DFT results

| formula | symmetry | system | theory | result |
|---|---|---|---|---|
| BaIrPb | P4/nmm | at 8 GPa | DFT-r2SCAN | change in volume -13.17 % |
| KYIn2Cl6 | R3 | - | DFT-PBEsol | formation energy -1.66 eV per atom |
| EuNi4Sb2 | R-3m | - | DFT-PBEsol | lattice constant a 4.131 Å; lattice constant c 23.93 Å; density 8.879 g/cm³; mean distance to the nearest neighbour 2.563 Å; shortest distance from Ni to another atom 2.434 Å |
| Ta4TiPt3 | Cmmm | - | DFT-r2SCAN | formation energy -0.55 eV per atom |